| compound | space group | functional | volume [Å³/atom] |
|---|---|---|---|
| AuPSe2 | Pm | r²SCAN+D3(BJ) | 24.6 |
| LiAgGa2S4 | I-42m | DFT (LDA) | 19.7 |
| Rb2K2BeAs2 | R-3m | DFT (LDA) | 33.6 |
| BaAgSi | P63/mmc | PET-OMat-S (machine-learned potential) | 28.6 |